Simulation summary

formula, symmetry, case, functional, remark, result, experiment
rhombohedral AuLiF6, R-3, -, DFT-HSE06, -, calculated band-gap energy 4.23 eV, -
BC8 Si, -, at p = 4 GPa, modified Tersoff (force field), -, softest optical mode frequency at q = 0 (negative if unstable) -107.9 cm^-1, -
hexagonal CsCuTe, P63/mmc, -, HSE03, -, calculated band-gap energy 1.30 eV, -
cubic CH4, I-43m, -, SevenNet-0+D3(BJ) (machine-learned potential), -, mean atomic volume 8.2 A^3/atom, -
SbTe5, P2/m, +3% biaxial strain in the (001) plane, PET-OMAD-S (machine-learned potential), -, mean atomic volume 31.4 A^3/atom, -
monoclinic Bi2InTeSe3Cl, Cm, -, MS-PBEl, doubtful: it includes the strain energy of another functional's geometry, heat of formation -0.39 eV per atom, -
tetragonal Zn4OTe2S, P-42m, -, SevenNet-0 (machine-learned potential), -, heat of formation -0.63 eV per atom, -
2H-MoTe2, -, under uniaxial strain of +2.25% in the [1-100] direction, rev-vdW-DF2, -, calculated band-gap energy 0.59 eV, "unstrained MoTe2 (2H, P63/mmc): band gap = 1.0 eV (bulk, indirect)"